Crystal; Case; Functional; Surface energy [J/m²]; lab value
hexagonal close-packed Na; (0001) slab, slab thickness = 9.3 Å; SevenNet-0 (machine-learned potential); 0.10; Na (Im-3m): mean surface energy 0.28 J/m²